DFT results

Calculations on an O atom (bonded to 2 In, 1 Ga and 1 Zn; 3.25 Å from the defect) at interstitial H (charge +1; as a hydroxyl; nearest metals Ga at 2.4 Å, In at 2.6 Å, In at 2.6 Å, In at 2.9 Å and Ga at 3.2 Å) in amorphous InGaZnO_x (In/Ga/Zn molar ratio 4/1/1) with r²SCAN (remark: not checked against measurements; a learned potential made the glass; without the cell's charged background, about 0.2 eV higher per unit of positive charge; with the core hole its sign may differ) yield an initial-state O 1s binding-energy shift (relative to its element's mean in the defect-free film) of 0.43 eV and an initial-state O 1s binding-energy shift (relative to the same atom without the defect) of 0.08 eV.

Calculations on an O atom (bonded to 1 In, 1 Ga and 2 Zn; to 1 In, 1 Ga and 1 Zn without the defect; 2.52 Å from the defect) at an O vacancy holding one H (charge +1; as H on metal; the missing O was bonded to 3 In and 1 Zn; nearest metals Zn at 2.1 Å, In at 2.1 Å, In at 2.6 Å, In at 2.8 Å and Ga at 3.0 Å) in glassy InGaZnO4 with r²SCAN (remark: not checked against measurements; a learned potential made the glass; the structure isn't a minimum in HSE06; without the cell's charged background, about 0.2 eV higher per unit of positive charge; with the core hole its sign may differ) yield an initial-state O 1s binding-energy shift (relative to its element's mean in the defect-free film) of -0.09 eV and an initial-state O 1s binding-energy shift (relative to the same atom without the defect) of 0.12 eV.